Calculated properties

Cs2TlVSe4 [I-42m] by MACE-MPA-0 (machine-learned potential) -> frequency of the lowest Γ-point optical mode (negative values denote imaginary frequencies) 10.55 cm⁻¹
tetragonal GeTaW [P4/nmm] by DFT-PBEsol (remark: without LO-TO splitting) -> highest Γ-point phonon frequency 259 cm⁻¹